compound, symmetry, case, method, "adhesion energy per unit area on TiN(001) from a machine-learned interatomic potential (geometry optimized with the same potential, not DFT) [J/m2]"
Ta15C13, #71, "partner: TiN(001), face: (0 0 1)", "a learned potential, on a structure that it relaxed and DFT didn't", 3.40